DFT results

DFT-r2SCAN predicts that Si on S's site in Zn4SeS3 (space group P-43m) (an ordered alloy) (remark: this charge state isn't settled) has a Bader charge of the Si atom (defect charge +1) of -0.07 e.